DFT results

Co2Ni5Al7 (P2/m), +1.2% biaxial strain in the (010) plane; MEAM (force field); energy relative to the unstrained cell: 2.409 meV/atom; mean in-plane stress, positive in tension: 2.619 GPa
ordered Ga0.75Al0.25N (Pm), -1% biaxial strain parallel to (001); PET-OMAD-S (machine-learned potential); energy relative to the unstrained cell: 2.614 meV/atom; mean in-plane stress, positive in tension: -3.796 GPa
MgZnO2 (R-3m), -2.4% biaxial strain in the (0001) plane, other dimensions held; DFT-LDA; energy relative to the unstrained cell: 15.74 meV/atom; mean in-plane stress, positive in tension: -11.78 GPa
ordered LiCd0.5Zn0.5P (R3m), -2% biaxial strain parallel to (0001); DFT (PBEsol); energy relative to the unstrained cell: 6.527 meV/atom; mean in-plane stress, positive in tension: -3.115 GPa
AlBIn2N4 (I-4), +2% biaxial strain parallel to (001); PBE+D4; energy relative to the unstrained cell: 6.328 meV/atom; mean in-plane stress, positive in tension: 4.404 GPa
Al5InSb6 (P31m), +1% biaxial strain parallel to (0001); DFT (PBE); energy relative to the unstrained cell: 2.055 meV/atom; mean in-plane stress, positive in tension: 1.035 GPa
ordered Mo0.5W0.5O3 (Amm2), +1.6% biaxial strain parallel to (001); DFT-LDA (remark: doubtful: it includes the strain energy of another functional's geometry); energy relative to the unstrained cell: 10.05 meV/atom
ordered Sn0.5Ge0.5Te (P4/mmm), +2% biaxial strain parallel to (001); DFT (PBE); energy relative to the unstrained cell: 8.537 meV/atom; mean in-plane stress, positive in tension: 2.280 GPa
HfSSe3Sn, two-dimensional (2D) nanosheet, isotropic in-plane strain of +3%; r2SCAN meta-GGA; energy relative to the unstrained cell: 16.64 meV/atom; mean in-plane stress, positive in tension: 1.891 N/m
As2Ga6PSb3 (Pm), -0.5% uniaxial deformation along [010]; PET-OMat-S (machine-learned potential); energy relative to the unstrained cell: 0.182 meV/atom; uniaxial stress, positive in tension: -0.433 GPa
HfO5Sc2 (Cmc2_1), -3.6% axial strain along [100] at fixed cross-section; WC; energy relative to the unstrained cell: 15.74 meV/atom; uniaxial stress, positive in tension: -10.81 GPa
MoSe2, sheet, +3% biaxial strain in its plane; MS2; energy relative to the unstrained cell: 23.47 meV/atom; mean in-plane stress, positive in tension: 3.839 N/m
anatase (titanium(IV) oxide), +1% biaxial strain parallel to (110); DFT (PBEsol); energy relative to the unstrained cell: 1.347 meV/atom; mean in-plane stress, positive in tension: 2.100 GPa
Al8C3Si3 (Cm), +2% biaxial strain parallel to (001); PET-OMat-S (machine-learned potential); energy relative to the unstrained cell: 7.138 meV/atom; mean in-plane stress, positive in tension: 3.488 GPa
BaHg2As2 (I4/mmm), +2.4% uniaxial strain along [110]; PET-OMAD-S (machine-learned potential); energy relative to the unstrained cell: 1.609 meV/atom; uniaxial stress, positive in tension: 0.794 GPa
Li8GeO6 (P63cm), +4.5% uniaxial strain along [1-100], other dimensions held; rigid-ion Morse (force field); energy relative to the unstrained cell: 8.399 meV/atom; uniaxial stress, positive in tension: 5.912 GPa